gaseous i-Si4H10 (name: isotetrasilane) was studied in r2SCAN-D4//ωB97X-D3(BJ), where its adiabatic ionization energy equals 8.80 eV.
Within ωB97M-V//ωB97X-D3(BJ), gaseous Hf(NHMe)(OMe)2 (name: dimethoxo(methylamido)hafnium) (remark: not checked against measurements) is found to have an adiabatic ionization energy of 5.74 eV.
gaseous ZnMeBr (name: bromo(methyl)zinc) was studied in CCSD(T)//ωB97X-D3(BJ) (remark: not checked against measurements), where its adiabatic ionization energy equals 10.14 eV, its adiabatic electron affinity equals 0.22 eV and its anion vertical detachment energy equals 1.33 eV.
gaseous VCl2(SH) (name: dichloro(sulfanyl)vanadium) was studied in ωB97M-V//ωB97X-D3(BJ) (remark: not checked against measurements), where its adiabatic ionization energy equals 9.12 eV.